{"compound": "cubic Ca₆Si₂O", "space_group": "#225", "method": "r2SCAN meta-GGA", "shear modulus of elasticity [GPa]": 42.8, "modulus of elasticity in tension [GPa]": 98.8, "Poisson's ratio ν": 0.15, "density [g/cc]": 2.39, "bulk modulus B [GPa]": 47.5, "universal elastic anisotropy index": 0.02}
{"compound": "TiTa2Te4", "space_group": "C2/m", "method": "r2SCAN meta-GGA", "shear modulus of elasticity [GPa]": 43.6, "modulus of elasticity in tension [GPa]": 109, "Poisson's ratio ν": 0.25, "density [g/cc]": 8.93, "bulk modulus B [GPa]": 70.9, "universal elastic anisotropy index": 0.43}
{"compound": "Er4PdGa12", "space_group": "Im-3m", "method": "r2SCAN meta-GGA", "shear modulus of elasticity [GPa]": 60.2, "modulus of elasticity in tension [GPa]": 148, "Poisson's ratio ν": 0.23, "density [g/cc]": 8.68, "bulk modulus B [GPa]": 89.8, "universal elastic anisotropy index": 0.00}
{"compound": "tetragonal Na₅CuO₂Se", "space_group": "#123", "method": "r2SCAN meta-GGA", "shear modulus of elasticity [GPa]": 19.2, "modulus of elasticity in tension [GPa]": 49.5, "Poisson's ratio ν": 0.29, "density [g/cc]": 2.80, "bulk modulus B [GPa]": 39.1, "universal elastic anisotropy index": 0.90}